First-principles data

Formula & Space group & System & Functional & Remark & Result & measured \\
\hline
Ti$_6$ZnTe$_2$ & P$\bar{6}$2m & - & DFT (PBEsol) & - & bulk modulus K 124 GPa & - \\
Co$_2$HfSi$_2$ & I4/mmm & rhodium-on-silicon substitution, 1 in 10 & r2SCAN meta-GGA & - & substitution energy E$_{sub}$ 2.11 eV & - \\
Ba4Sr4Ca5 & I4/m & (101) surface, 11.0 Å film & SOGGA & - & E$_{vac}$ − E$_F$ 2.51 eV & - \\
wurtzite GaAs & - & - & DFT (PBEsol) & - & calculated largest energy gap near the Fermi level 0.433 eV; calculated gap between the highest occupied and lowest unoccupied levels 0.433 eV & GaAs (phase not stated): band gap 1.5 eV (p-type, from I-V curves on (110) surface, scanning tunneling spectroscopy) \\
ordered SnS$_{0.5}$Se$_{1.5}$ & Pmn2$_1$ & free-standing 2D crystal, 2 layers & MGGAC & doubtful & valence band maximum below the vacuum level 6.74 eV & - \\
AuSbTe(110) surface & C2/c & 8.4 Å film & HSE12 & - & valence band maximum below the vacuum level 5.21 eV & - \\
Cd$_5$Zn$_2$S$_4$Se$_3$ & R3m & neutral cadmium vacancy defect (site 5 of 5), 42-atom cell, from the pure elements & DFT (PBEsol) & - & formation energy 2.74 eV & - \\
Nb3Fe7CoAl & P3m1 & neutral Nb vacancy (next to 12 Fe and 4 Nb), 36-atom cell & r2SCAN meta-GGA & not the ground state & mean density of states in a window of roughly ±0.4 eV centred on E$_F$ 0.719 states/eV per atom; DOS spin polarization near E$_F$ 6.24 %; cell spin magnetic moment 46.28 Bohr magnetons; maximum site-projected spin moment 2.547 Bohr magnetons & - \\
α-cristobalite GeO2 & P41212 & Te substituting for Ge, 1 in 8 & r2SCAN meta-GGA & - & calculated largest energy gap near the Fermi level 3.373 eV; calculated gap between the highest occupied and lowest unoccupied levels 3.373 eV & undoped GeO2 (amorphous): optical gap 5.63 eV \\
Pt$_4$AuSn(001) surface & P2$_1$/m & 20.8 Å film & HSE06 hybrid DFT & doubtful: it includes the strain energy of another functional's geometry & surface formation energy 1.18 J m⁻² & - \\
Cu$_3$Al & P3m1 & gallium-on-aluminum substitution (site 1 of 2), 25% Ga & r2SCAN+SOC & doubtful: the k-mesh, or the interpolation on it, may be too coarse & mean density of states in a window of roughly ±0.4 eV centred on E$_F$ 0.288 states/eV per atom & - \\
Ta$_6$W$_5$Ru(001) surface & Immm & 13.6 Å film & N12 & - & E$_{vac}$ − E$_F$ 4.45 eV & - \\
TiV$_2$Mo(110) surface & F$\bar{4}$3m & 8.6 Å film & HSEsol+SOC & - & mean density of states in a window of roughly ±0.2 eV centred on E$_F$ 1.002 states/eV per atom & - \\
AlCu(010) surface & P2$_1$/m & 8.0 Å film & r2SCAN meta-GGA & - & E$_{vac}$ − E$_F$ 4.63 eV & - \\
InSb$_3$S$_6$ & Cmc2$_1$ & free-standing 2D crystal, 1 layer & TASK & - & valence band maximum below the vacuum level 6.15 eV & - \\
NbAu$_2$ & P6/mmm & lead-on-niobium substitution, 1 in 9 & r2SCAN meta-GGA & - & mean density of states in a window of roughly ±0.4 eV centred on E$_F$ 0.452 states/eV per atom & - \\